Calculated properties

Crystal  Space group  Case  Theory  Remark  Calculated energy gap [eV]
BaClNaTe  P4/nmm  -  HSE06 hybrid DFT  -  3.5
C₃CaSSr₂  P2₁  non-spin-polarized  r2SCAN meta-GGA  -  1.3
Al₃Pt₁₇Tm₄  Pmmm  -  r2SCAN meta-GGA  4f levels left out  0.0
Ca₃MnO₆Zn  R3̄c  -  r2SCAN meta-GGA  -  3.0